Calculated properties

Calculations on a surface O atom (bonded to H and Hf, and to Si of the adsorbate; accepting an H bond from O; level with the adsorbate-free surface's top heavy atom) beside intact adsorbed SiH3(NEt2) on hydroxylated monoclinic HfO2(-111) surface (2.3 terminal OH/nm², 2.3 bridging OH/nm²) (coverage 0.76 per nm²) with PBEsol ΔSCF on r2SCAN+rVV10 geometries (remark: its lab check passed, but had no case like this) yield a binding energy Eb of the oxygen 1s level with respect to the vacuum level of the surface without adsorbates (calibrated to one measured line) of 537.66 eV and a ΔBE(O 1s) vs. the substrate peak of 2.32 eV.

Calculations on an O atom (bonded to 1 Si at 1.59 Å and 1 Ti at 1.88 Å with an angle of 148°; 3.2 Å from the defect's centre; 2.1 Å into the amorphous SiO2 from the electrode's outer plane) at O on N's site (in the electrode's outer plane) in a stack of amorphous SiO2 film with TiN(001) top and bottom electrodes and 1.7 × 10¹⁴ cm⁻² of extra oxygen with r2SCAN ΔSCF (remark: atoms' shifts narrowly missed their lab check; one small model of the interface; the oxide's binding energies are probably too high) yield an O 1s BE (vs. EF, calibrated to one measured line) of 530.95 eV.

Calculations on an O atom (bonded to P of the surface; accepting an H bond from O) of reacted H2O2 (split into O (on P) and H2O (on In)) on pristine InP(110) (coverage 0.68 per nm²) with r2SCAN ΔSCF on r2SCAN+rVV10 geometries (remark: its lab check passed, but had no case like this; other products may be lower) yield a binding energy Eb of the oxygen 1s level with respect to the vacuum level of the surface without adsorbates (calibrated to one measured line) of 534.70 eV.

With PBEsol ΔSCF on r2SCAN+rVV10 geometries, we obtain for a surface O atom (bonded to Mo of the adsorbate; 0.6 Å above the adsorbate-free surface's top heavy atom) beside intact adsorbed MoF6 on hydroxylated wurtzite ZnO(0001), with 5.6 bridging OH per nm² (coverage 0.92 per nm²) (remark: its lab check passed, but had no case like this; the slab has an unscreened polarization field; partly dissociated, with a bond stretched by over 18%; the slab's own field lowers the top's lines by roughly 0.2 eV against the substrate's; a bond of the surface opens; less sure, as electrons probably drifted into a level that the hole pulls down) a binding energy Eb of the oxygen 1s level with respect to the vacuum level of the surface without adsorbates (calibrated to one measured line) of 534.41 eV and a ΔBE(O 1s) vs. the substrate peak of 0.88 eV.

Calculations on an O atom (in C3H11AlNO3; bonded to H and O; accepting an H bond from O) of the adsorbed product of the step O-AlH2(NMe3)* + O3 → O-AlH(NMe3)(OOOH)* (earlier: AlH3(NMe3) binds at O-H and loses H as H2) on α-cristobalite SiO2 (101) with silanol number αOH = 4.9 nm⁻² (single silanols) (coverage 0.61 per nm²) with PBEsol ΔSCF on r2SCAN+rVV10 geometries (remark: its lab check passed, but had no case like this; the product may have lower forms; less sure, as electrons probably drifted into a level that the hole pulls down) yield a binding energy Eb of the oxygen 1s level with respect to the vacuum level of the surface without adsorbates (calibrated to one measured line) of 540.43 eV and a ΔBE(O 1s) vs. the substrate peak of 2.49 eV.

Calculations on a surface O atom (bonded to 2 Ga, and to Ta of the adsorbate; 1.5 Å below the adsorbate-free surface's top heavy atom) beside the adsorbed product of the step O-Ta(NtBu)(NEt2)2* + H2O → O-Ta(NtBu)(NEt2)(OH)* + HNEt2 (earlier: Ta(NtBu)(NEt2)3 binds at O-H and loses NEt2 as HNEt2) on amorphous InGaZnO4 with 6.9 OH per nm² (coverage 0.86 per nm²) with r2SCAN ΔSCF on r2SCAN+rVV10 geometries (remark: its lab check passed, but had no case like this; one small patch, and a learned potential made the glass; the surface is metastable, as it has a lower form; the product may have lower forms) yield a binding energy Eb of the oxygen 1s level with respect to the vacuum level of the surface without adsorbates (calibrated to one measured line) of 535.26 eV, a ΔBE(O 1s) vs. the substrate peak of 0.72 eV, an initial-state O 1s chemical shift referenced to the substrate signal of 0.26 eV and a final-state relaxation term in BE(O 1s) − BE(substrate O 1s) of 0.46 eV.

Calculations on a surface O atom (bonded to H and Sn, and to Ga of the adsorbate; donating an H bond to O; 0.1 Å above the adsorbate-free surface's top heavy atom) beside the adsorbed product of the step O-H* + GaMe3 → O-GaMe2* + CH4 on hydroxylated rutile SnO2(110), with 4.7 terminal OH and 4.7 bridging OH per nm² (coverage 0.78 per nm²) with r2SCAN ΔSCF on r2SCAN+rVV10 geometries (remark: its lab check passed, but had no case like this; the product may have lower forms) yield a binding energy Eb of the oxygen 1s level with respect to the vacuum level of the surface without adsorbates (calibrated to one measured line) of 537.27 eV, a ΔBE(O 1s) vs. the substrate peak of 1.26 eV, an initial-state O 1s chemical shift referenced to the substrate signal of 0.30 eV and a final-state relaxation term in BE(O 1s) − BE(substrate O 1s) of 0.96 eV.

Calculations on a surface O atom (bonded to Ta, and to Al of the adsorbate; 1.2 Å below the adsorbate-free surface's top heavy atom) beside the adsorbed product of the step O-H* + AlEt3 → O-AlEt2* + C2H6 on amorphous Ta2O5 with 4.7 OH per nm² (coverage 0.79 per nm²) with r2SCAN ΔSCF on r2SCAN+rVV10 geometries (remark: its lab check passed, but had no case like this; one small patch, and a learned potential made the glass; the surface is metastable, as it has a lower form; the product may have lower forms) yield a binding energy Eb of the oxygen 1s level with respect to the vacuum level of the surface without adsorbates (calibrated to one measured line) of 534.63 eV, a ΔBE(O 1s) vs. the substrate peak of -0.60 eV, an initial-state O 1s chemical shift referenced to the substrate signal of -0.86 eV and a final-state relaxation term in BE(O 1s) − BE(substrate O 1s) of 0.26 eV.

Calculations on an O atom (in C12H10Co2O6; bonded to C, and to 2 Al of the surface; one of 2 alike) of reacted dicobalt hexacarbonyl tert-butylacetylene (rearranged) on clean Al(111) (coverage 0.91 per nm²) with PBEsol ΔSCF on r2SCAN+rVV10 geometries (remark: its lab check passed, but had no case like this; other products may be lower) yield an O 1s binding energy (referenced to the Fermi level, calibrated to one measured line) of 532.38 eV.

Calculations on a surface O atom (bonded to H and 2 Al, and to Ti of the adsorbate; donating an H bond to O; 0.2 Å above the adsorbate-free surface's top heavy atom) beside intact adsorbed Ti(OEt)4 on hydroxylated α-Al2O3(0001) termination with 15.3 μ-OH/nm² (coverage 0.73 per nm²) with HSE06 ΔSCF on r2SCAN+rVV10 geometries (remark: its lab check passed, but had no case like this) yield a binding energy Eb of the oxygen 1s level with respect to the vacuum level of the surface without adsorbates (calibrated to one measured line) of 535.84 eV and a ΔBE(O 1s) vs. the substrate peak of 1.69 eV.

Calculations on an O atom (bonded to 2 Ge of the surface) of adsorbed atomic O on p(2×2) asymmetric-dimer reconstruction of clean Ge(100) (coverage 0.78 per nm²) with PBEsol ΔSCF on r2SCAN+rVV10 geometries (remark: a bond of the surface opens) yield a binding energy Eb of the oxygen 1s level with respect to the vacuum level of the surface without adsorbates (calibrated to one measured line) of 534.87 eV.

With PBEsol ΔSCF on r2SCAN+rVV10 geometries, we obtain for a surface O atom (bonded to 3 Zr, and to Zr of the adsorbate; 1.0 Å below the adsorbate-free surface's top heavy atom) beside the adsorbed product of the step O-Zr(C5H5)(NMe2)2* → O-ZrH(C5H5)(NMe2)* + MeN=CH2 (earlier: ZrCp(NMe2)3 binds at O-H and loses NMe2 as HNMe2) on hydroxyl-covered monoclinic ZrO2(-111) with a bridging OH density of 4.5 × 10¹⁴ cm⁻² (coverage 0.75 per nm²) (remark: its lab check passed, but had no case like this; the product may have lower forms) a binding energy Eb of the oxygen 1s level with respect to the vacuum level of the surface without adsorbates (calibrated to one measured line) of 534.82 eV and a ΔBE(O 1s) vs. the substrate peak of -0.01 eV.

Calculations on a surface O atom (bonded to H and 2 Ti; 1.2 Å below the adsorbate-free surface's top heavy atom) beside intact adsorbed MoF6 on TiO2(001) (anatase, hydroxylated, terminal OH at 4.7 nm⁻²) (coverage 0.78 per nm²) with r2SCAN ΔSCF on r2SCAN+rVV10 geometries (remark: its lab check passed, but had no case like this; the real surface's full reconstruction is left out; at best metastable, as a reacted form is lower) yield a binding energy Eb of the oxygen 1s level with respect to the vacuum level of the surface without adsorbates (calibrated to one measured line) of 537.18 eV, a ΔBE(O 1s) vs. the substrate peak of 1.53 eV, an initial-state O 1s chemical shift referenced to the substrate signal of 0.41 eV and a final-state relaxation term in BE(O 1s) − BE(substrate O 1s) of 1.12 eV.

With RPBE ΔSCF on r2SCAN+rVV10 geometries, we obtain for an O atom (bonded to C and Hf) of intact adsorbed Hf(OEt)4 on bare Ru(0001) (coverage 0.63 per nm²) (remark: its lab check passed, but had no case like this) an O 1s binding energy (referenced to the Fermi level, calibrated to one measured line) of 531.13 eV.

With RPBE ΔSCF on r2SCAN+rVV10 geometries, we obtain for an O atom (in C5MoO5; bonded to C and Mo) of reacted Mo(CO)6 (split into C5MoO5 (on Pd) and CO (on Pd)) on clean Pd(111) (coverage 0.95 per nm²) (remark: its lab check passed, but had no case like this; other products may be lower) an O 1s binding energy (referenced to the Fermi level, calibrated to one measured line) of 531.10 eV.

With r2SCAN ΔSCF on r2SCAN+rVV10 geometries, we obtain for a surface O atom (bonded to H and Ga, and to Ti of the adsorbate; 0.3 Å below the adsorbate-free surface's top heavy atom) beside the adsorbed product of the step O-H* + Ti(NMe2)4 → O-Ti(NMe2)3* + HNMe2 on hydroxylated β-Ga2O3(010), with 5.8 terminal OH and 5.8 bridging OH per nm² (coverage 0.73 per nm²) (remark: its lab check passed, but had no case like this; the product may have lower forms) a binding energy Eb of the oxygen 1s level with respect to the vacuum level of the surface without adsorbates (calibrated to one measured line) of 537.17 eV, a ΔBE(O 1s) vs. the substrate peak of 1.43 eV, an initial-state O 1s chemical shift referenced to the substrate signal of 0.64 eV and a final-state relaxation term in BE(O 1s) − BE(substrate O 1s) of 0.79 eV.

With HSE06 ΔSCF on r2SCAN+rVV10 geometries, we obtain for a surface O atom (bonded to 2 H and Al; donating an H bond to Cl, donating an H bond to O; level with the adsorbate-free surface's top heavy atom) beside reacted HCl (split into Cl (with no bond to the surface) and H (on O)) on OH/H2O-terminated AlN(0001) (3:1, one adsorbate on each top Al atom) (coverage 1.00 per nm²) (remark: its lab check passed, but had no case like this; the slab has an unscreened polarization field; the surface is metastable, as it has a lower form; the slab's own field lowers the top's lines by roughly 0.55 eV against the substrate's; other products may be lower) a binding energy Eb of the oxygen 1s level with respect to the vacuum level of the surface without adsorbates (calibrated to one measured line) of 537.77 eV.

With r2SCAN ΔSCF on r2SCAN+rVV10 geometries, we obtain for an O atom (bonded to C, and to 2 La of the surface) of intact adsorbed acetic acid on bare hexagonal La2O3(0001) (coverage 0.83 per nm²) (remark: its lab check passed, but had no case like this; at best metastable, as a reacted form is lower; a little less sure, as it converged slowly) a binding energy Eb of the oxygen 1s level with respect to the vacuum level of the surface without adsorbates (calibrated to one measured line) of 534.89 eV.

Calculations on an O atom (in C4H13N2OSn; bonded to H and Sn) of the adsorbed product of the step O-Sn(NMe2)3* + H2O → O-Sn(NMe2)2(OH)* + HNMe2 (earlier: Sn(NMe2)4 binds at O-H and loses NMe2 as HNMe2) on hydroxylated bixbyite In2O3(111), with 3.4 bridging OH per nm² (coverage 0.56 per nm²) with r2SCAN ΔSCF on r2SCAN+rVV10 geometries (remark: its lab check passed, but had no case like this; the product may have lower forms) yield a binding energy Eb of the oxygen 1s level with respect to the vacuum level of the surface without adsorbates (calibrated to one measured line) of 535.12 eV, a ΔBE(O 1s) vs. the substrate peak of 1.25 eV, an initial-state O 1s chemical shift referenced to the substrate signal of -0.37 eV and a final-state relaxation term in BE(O 1s) − BE(substrate O 1s) of 1.62 eV.

Calculations on a surface O atom (bonded to 3 Ti; accepting an H bond from N; 0.1 Å below the adsorbate-free surface's top heavy atom; one of 3 alike) beside reacted Hf(NMe2)4 (turned into C8H27HfN4 (with H3 from the slab, on O)) on TiN(111), with a full layer of O in the places of the next N, and H on one O in three (coverage 0.62 per nm²) with RPBE ΔSCF on r2SCAN+rVV10 geometries (remark: its lab check passed, but had no case like this; an idealized termination; other products may be lower; the hole is probably overscreened in this small cell) yield an O 1s binding energy (referenced to the Fermi level, calibrated to one measured line) of 530.41 eV.

Calculations on an O atom (in C8H10O2Ru; bonded to C, and to W of the surface) of the adsorbed product of the step Ru(dmbd)(CO)3 → Ru(dmbd)(CO)2* + CO* (dmbd = 2,3-dimethylbutadiene) on clean W(110) (coverage 0.88 per nm²) with r2SCAN ΔSCF on r2SCAN+rVV10 geometries (remark: its lab check passed, but had no case like this; the product may have lower forms) yield an O 1s binding energy (referenced to the Fermi level, calibrated to one measured line) of 530.66 eV.

With RPBE ΔSCF on r2SCAN+rVV10 geometries, we obtain for a surface O atom (bonded to H and 2 Mo; donating an H bond to O; 0.5 Å above the adsorbate-free surface's top heavy atom) beside reacted 2,2,6,6-tetramethyl-3,5-heptanedione (enol) (split into C11H19O2 (on Mo) and H (on O)) on Mo(110), with half a layer of O in threefold hollows (2×1) (coverage 0.55 per nm²) (remark: its lab check passed, but had no case like this; other products may be lower) an O 1s binding energy (referenced to the Fermi level, calibrated to one measured line) of 531.31 eV.

With PBEsol ΔSCF on r2SCAN geometries, we obtain for an O atom (bonded to 2 W at 1.99 to 2.11 Å and 1 Hf at 2.04 Å; 2.9 Å from the defect's centre; 1.3 Å outside the electrode's outer plane that the polarization points away from) at N on O's site (1.3 Å outside the electrode's outer plane that the polarization points away from) in a stack of orthorhombic Hf0.5Zr0.5O2 sandwiched between W(001) electrodes with 6.0 additional O atoms/nm² (remark: atoms' shifts narrowly missed their lab check; one small model of the interface; the stack has a lower, rebuilt form; the oxide's binding energies are probably too high) an O 1s BE (vs. EF, calibrated to one measured line) of 530.35 eV.

Calculations on an O atom (bonded to C, and to Pt of the surface; accepting an H bond from O) of intact adsorbed acetylacetone (enol) on clean Pt(111) (coverage 0.94 per nm²) with RPBE ΔSCF on r2SCAN+rVV10 geometries (remark: its lab check passed, but had no case like this) yield an O 1s binding energy (referenced to the Fermi level, calibrated to one measured line) of 530.27 eV.